Calculated properties

transition-state theory on rev-vdW-DF2//r2SCAN+rVV10 (no better than guessing on published processes) run on pristine W(110) compared with an amorphous Si3N4 surface carrying 4.3 NH2 and 4.3 NH groups per nm², initial uptake of MoCl5 after the inhibitor 1,2,4-triazole (100 Pa; a full layer wherever it stays), precursor partial pressure 10 Pa (remark: this method missed its lab check on sticking probabilities; first steps on ideal surfaces, not a film's selectivity; one patch of a glass that a learned potential made; the limits are for a further step that takes 1 s or no time; the slab has a lower form; this approach missed its lab check on selectivity; uptake on Si3N4 may be too high; uptake on W(110) may be too high) finished: lower limit of log_10[R_uptake(W(110))/R_uptake(Si3N4)] at 550 °C = 12.6, upper limit of log10 of the uptake rate on W(110) over that on Si3N4 at 550 °C = 16.0